Calculated properties

C$_2$Ge$_3$Sn in P3m1, at 5 GPa; LDA; lowest optical phonon at the zone centre (negative if imaginary) 67.37 cm⁻¹
TaZr$_2$ in Cmmm; r2SCAN; density 9.531 g/cm³; mean distance to the nearest neighbour 2.968 Å; lattice constant a 4.936 Å; lattice constant b 14.74 Å; lattice constant c 3.481 Å; mean distance from the Zr site to its 8 nearest neighbours 3.030 Å
magnesium metasilicate post-perovskite in Cmcm; HSE06; calculated smallest direct gap 7.099 eV [lab value: MgSiO3 (enstatite, Pbca): band gap 8.8 eV (300 K, normal-incidence specular reflectance)]
Nowotny–Juza lithium zinc phosphide; DD-r2SCANH; calculated band gap 2.04 eV [lab value: band gap 2.04 eV (half-Heusler)]
AlB2-type chromium diboride, +0.75% biaxial strain in the (11-20) plane; HSE06 (remark: without LO-TO splitting); highest zone-center phonon 930 cm-1
GaInSTe$_2$ in Cc, -0.5% biaxial strain in the (001) plane; HSE06; calculated smallest direct gap 2.132 eV
K2AuAs in Cmcm; PBEsol (remark: without LO-TO splitting); highest zone-center phonon 215 cm-1
AlBaInO$_4$ in P6$_3$; PBEsol; mean electronic relative permittivity 3.494; long-wavelength refractive index (mean over directions) 1.869; birefringence (extraordinary less ordinary index) -0.057
V3Te2 in I4/mmm; rVV10; density of states within about 0.2 eV of the Fermi level 0.788 states/eV per atom; shear modulus (Hill average) 26.11 GPa; Young's modulus (Hill average) 68.23 GPa; elastic constant C11 156.7 GPa; elastic constant C12 67.99 GPa; elastic constant C13 19.03 GPa
GeSeSnTe in P2$_1$/m; rVV10; volume 29.8 Å³/atom
CoCuAl2 in P4/mmm; PET-OMat-S (machine-learned potential); shear modulus (Hill average) 62.96 GPa; Young's modulus (Hill average) 164.8 GPa; elastic constant C11 265.2 GPa; elastic constant C12 46.72 GPa; elastic constant C13 122.8 GPa; elastic constant C33 180.1 GPa
RbAlSi in P63/mmc; PBEsol; formation energy 0.01 eV/atom
Ag$_2$Al$_3$Cu in Pm; HSE06; lowest optical phonon at the zone centre (negative if imaginary) 82.78 cm⁻¹
Br$_4$CsGeRb in I4mm, +1% biaxial strain in the (110) plane; HSE06; calculated smallest direct gap 1.715 eV
Hg$_3$Se$_2$Te in P3m1; Stillinger-Weber (force field) (remark: without LO-TO splitting); highest zone-center phonon 211 cm-1
MnSiY in P4/nmm; revTPSS; magnetic moment 0.65 μB/atom